Simulation summary

Crystal, Case, Method, Remark, Enthalpy at 298 K relative to the separated reactants [kJ/mol]
reactant complex (RC) for the abstraction Al(C2H5)3(g) + NH2(g) → Al(CH3CH)(C2H5)2(g) + NH3(g), spin multiplicity 2, PBE0-D3(BJ)//ωB97X-D3(BJ), not checked against measurements, -167.2
reactant complex of the gas-phase protolysis Cu(P(CH3)3)Cp + HCOOH → Cu(P(CH3)3)(HCOO) + CpH, spin-zero state, r²SCAN-D4//ωB97X-D3(BJ), not checked against measurements, -34.7